Simulation summary

tetragonal Mg5S4Se (#139) by r2SCAN → formation energy per atom -1.62 eV/atom
triclinic Cu3Ge5K2O14 (#2) by PBEsol+DMFT at 600 K, paramagnetic → largest instantaneous local magnetic moment along one axis from DMFT 0.94 Bohr magnetons, largest long-lived local moment along one axis in paramagnetic DMFT 0.90 Bohr magnetons
monoclinic CdCu2GeSTe3 (#8) by a calculation of effective masses (r²SCAN on HSE06's structure, without spin-orbit coupling) → energy separation between the VBM and the opposite-spin valence band edge 0.00 eV
trigonal Fe5Si (0001) (#164) by r2SCAN → surface energy σ 2.47 J m-2
orthorhombic SnSr2 (#62), light: 638, lifetime: 1, gap: HSE06, bands: semilocal, shift: -0.09 by a photovoltaic cell's simulation (drift-diffusion from r²SCAN and HSE06, with an input set by hand) (remark: with an input set by hand) → monochromatic cell efficiency η at 638 nm 3.03 %, Voc (638 nm laser) 0.13 V, J_sc/P_in (638 nm laser) 514 mA/W, FF (laser, λ = 638 nm) 46 %
cubic Fe3Sn7 (#229) by r2SCAN → cell volume per atom 21.0 Å³/atom
hexagonal LiO4PSr (#169) by a learned potential, Reuss's bound at 300 K, on a structure that the potential relaxed and DFT didn't → MLFF Reuss bound on the bulk modulus at T = 300 K 72.2 GPa
CoInGe (Pnma), (100) surface by r2SCAN → surface energy σ 0.89 J m-2